First-principles data

r²SCAN predicts that Zr10Sn3Bi3 [P-62m] has an electrons per atom (filled shells, Zr 4d) of 3.2, a band centre from the Fermi level (filled shells, Zr 4d) of -1.90 eV, an electrons per atom (filled shells, Sn 5s) of 1.3, a band centre from the Fermi level (filled shells, Sn 5s) of -8.23 eV, an electrons per atom (filled shells, Sn 5p) of 3.0 and a band centre from the Fermi level (filled shells, Sn 5p) of -2.93 eV.
r²SCAN gives PS4Y [I4_1/acd] an electrons per atom (filled shells, Y 4d) of 1.6, an electrons per atom (filled shells, P 3p) of 2.8, an electrons per atom (filled shells, S 3p) of 4.6 and a band centre from the valence band top (filled shells, S 3p) of -2.29 eV.
r²SCAN gives AlBaGa [C2] an electrons per atom (filled shells, Al 3p) of 2.5 and a band centre from the Fermi level (filled shells, Al 3p) of -2.48 eV.
r²SCAN gives Ag2Zn7Al2 [C2/m] an electrons per atom (filled shells, Ag 4d) of 9.8, a band centre from the Fermi level (filled shells, Ag 4d) of -6.08 eV, an electrons per atom (filled shells, Zn 3d) of 10, a band centre from the Fermi level (filled shells, Zn 3d) of -8.09 eV, an electrons per atom (filled shells, Al 3p) of 3.2 and a band centre from the Fermi level (filled shells, Al 3p) of -4.23 eV.
r²SCAN gives N8O6P6Pb3 [P-3] an electrons per atom (filled shells, Pb 6s) of 2.0, a band centre from the valence band top (filled shells, Pb 6s) of -6.17 eV, an electrons per atom (filled shells, Pb 6p) of 0.8, a band centre from the valence band top (filled shells, Pb 6p) of -4.06 eV, an electrons per atom (filled shells, P 3p) of 1.3 and a band centre from the valence band top (filled shells, P 3p) of -6.82 eV.
r²SCAN gives La2Rh3Si4Zn [P-4m2] an electrons per atom (filled shells, La 5d) of 2.3, a band centre from the Fermi level (filled shells, La 5d) of -2.66 eV, an electrons per atom (filled shells, La 4f) of 0.2, a band centre from the Fermi level (filled shells, La 4f) of -1.86 eV, an electrons per atom (filled shells, Rh 4d) of 8.4 and a band centre from the Fermi level (filled shells, Rh 4d) of -2.79 eV.
r2SCAN+U gives BaBr6PuRb [P-31c] an electrons per atom (filled shells, Rb 4p) of 6.0, a band centre from the valence band top (filled shells, Rb 4p) of -9.99 eV, an electrons per atom (filled shells, Ba 5p) of 6.0, a band centre from the valence band top (filled shells, Ba 5p) of -12.06 eV, an electrons per atom (filled shells, Pu 6d) of 1.9 and an electrons per atom (filled shells, Pu 5f) of 5.2.
r²SCAN predicts that Zr5VSb2 [I4/mcm] has an electrons per atom (filled shells, Zr 4d) of 3.2, a band centre from the Fermi level (filled shells, Zr 4d) of -1.60 eV, an electrons per atom (filled shells, V 3d) of 3.8, a band centre from the Fermi level (filled shells, V 3d) of -1.28 eV, an electrons per atom (filled shells, Sb 5s) of 1.5 and a band centre from the Fermi level (filled shells, Sb 5s) of -10.17 eV.
r²SCAN predicts that Zr3SnO4F6 [Fm-3m] has an electrons per atom (filled shells, O 2p) of 4.9, a band centre from the valence band top (filled shells, O 2p) of -3.62 eV, an electrons per atom (filled shells, F 2p) of 5.6 and a band centre from the valence band top (filled shells, F 2p) of -5.12 eV.
r²SCAN predicts that BiCTi3 [Cmcm] has an electrons per atom (filled shells, Bi 6p) of 3.7 and a band centre from the Fermi level (filled shells, Bi 6p) of -3.82 eV.
r2SCAN+U gives AgCl6MgV [P-31c] an electrons per atom (filled shells, Ag 4d) of 9.9, a band centre from the valence band top (filled shells, Ag 4d) of -1.57 eV, an electrons per atom (filled shells, V 3d) of 3.4, a band centre from the valence band top (filled shells, V 3d) of -2.06 eV, an electrons per atom (filled shells, Cl 3p) of 5.6 and a band centre from the valence band top (filled shells, Cl 3p) of -2.74 eV.
r2SCAN+rVV10 predicts that AuNP2Sr6 [P2_1/c] has an electrons per atom (filled shells, Au 5d) of 9.9, a band centre from the valence band top (filled shells, Au 5d) of -4.78 eV, an electrons per atom (filled shells, P 3p) of 4.9, a band centre from the valence band top (filled shells, P 3p) of -2.16 eV, an electrons per atom (filled shells, N 2p) of 4.8 and a band centre from the valence band top (filled shells, N 2p) of -2.06 eV.
r2SCAN+U gives Br6CeKLi2 [R3] an electrons per atom (filled shells, K 3p) of 6.0, a band centre from the valence band top (filled shells, K 3p) of -12.80 eV, an electrons per atom (filled shells, Ce 5d) of 1.6, an electrons per atom (filled shells, Ce 4f) of 1.2, a band centre from the valence band top (filled shells, Ce 4f) of -0.12 eV and an electrons per atom (filled shells, Br 4p) of 5.6.
r2SCAN+rVV10 predicts that CeI6Na2 [R-3] has an electrons per atom (filled shells, Ce 5d) of 2.1, an electrons per atom (filled shells, Ce 4f) of 1.1, a band centre from the valence band top (filled shells, Ce 4f) of -0.50 eV, an electrons per atom (filled shells, I 5p) of 5.3 and a band centre from the valence band top (filled shells, I 5p) of -1.06 eV.
r²SCAN predicts that AgCaP [P-62m] has an electrons per atom (filled shells, Ag 4d) of 9.9, a band centre from the Fermi level (filled shells, Ag 4d) of -5.33 eV, an electrons per atom (filled shells, P 3p) of 4.7 and a band centre from the Fermi level (filled shells, P 3p) of -3.03 eV.
r2SCAN+rVV10 predicts that CsAgZnCl5 [C2/c] has an electrons per atom (filled shells, Cs 5p) of 6.0, a band centre from the valence band top (filled shells, Cs 5p) of -6.29 eV, an electrons per atom (filled shells, Ag 4d) of 9.5, a band centre from the valence band top (filled shells, Ag 4d) of -3.27 eV, an electrons per atom (filled shells, Zn 3d) of 10 and a band centre from the valence band top (filled shells, Zn 3d) of -5.39 eV.
r²SCAN gives O9Sc2Te3 [Pnma] an electrons per atom (filled shells, Sc 3d) of 1.1, a band centre from the valence band top (filled shells, Sc 3d) of -3.33 eV, an electrons per atom (filled shells, Te 5s) of 1.4, a band centre from the valence band top (filled shells, Te 5s) of -8.06 eV, an electrons per atom (filled shells, Te 5p) of 1.8 and a band centre from the valence band top (filled shells, Te 5p) of -4.48 eV.
r²SCAN gives GdO8V2Yb [I-4m2] an electrons per atom (filled shells, Yb 4f) of 13, a band centre from the valence band top (filled shells, Yb 4f) of -1.27 eV, an electrons per atom (filled shells, V 3d) of 2.9, a band centre from the valence band top (filled shells, V 3d) of -3.06 eV, an electrons per atom (filled shells, O 2p) of 4.8 and a band centre from the valence band top (filled shells, O 2p) of -1.99 eV.
r²SCAN gives GaPd4Sc3 [P4/mmm] an electrons per atom (filled shells, Ga 4p) of 2.5 and a band centre from the Fermi level (filled shells, Ga 4p) of -3.17 eV.
r²SCAN gives Al4AuRu3 [Pmmm] an electrons per atom (filled shells, Ru 4d) of 7.7, a band centre from the Fermi level (filled shells, Ru 4d) of -2.31 eV, an electrons per atom (filled shells, Au 5d) of 9.5, a band centre from the Fermi level (filled shells, Au 5d) of -6.29 eV, an electrons per atom (filled shells, Al 3p) of 2.1 and a band centre from the Fermi level (filled shells, Al 3p) of -4.24 eV.
r²SCAN gives FeGeSc [Pnma] an electrons per atom (filled shells, Ge 4p) of 3.5 and a band centre from the Fermi level (filled shells, Ge 4p) of -2.92 eV.
r²SCAN predicts that In3LaZn [I4mm] has an electrons per atom (filled shells, In 5s) of 1.1, a band centre from the Fermi level (filled shells, In 5s) of -6.07 eV, an electrons per atom (filled shells, In 5p) of 2.3 and a band centre from the Fermi level (filled shells, In 5p) of -3.30 eV.
r²SCAN gives Al3Y4Zn [P4/mmm] an electrons per atom (filled shells, Y 4d) of 2.3, a band centre from the Fermi level (filled shells, Y 4d) of -1.95 eV, an electrons per atom (filled shells, Zn 3d) of 9.9, a band centre from the Fermi level (filled shells, Zn 3d) of -7.23 eV, an electrons per atom (filled shells, Al 3p) of 2.2 and a band centre from the Fermi level (filled shells, Al 3p) of -2.11 eV.
r²SCAN predicts that InMg4Sn5 [P4/mmm] has an electrons per atom (filled shells, In 5s) of 1.5, a band centre from the Fermi level (filled shells, In 5s) of -4.13 eV, an electrons per atom (filled shells, In 5p) of 1.5, a band centre from the Fermi level (filled shells, In 5p) of -4.01 eV, an electrons per atom (filled shells, Sn 5s) of 1.7 and a band centre from the Fermi level (filled shells, Sn 5s) of -7.04 eV.